DFT results

ordered Ge0.375Sn0.375Si0.25 [No. 8] was studied in PBEsol, where its ΔH_mix relative to Ge3Si5 (Cm) and Ge3Sn5 (Cm) equals 60.40 meV per atom.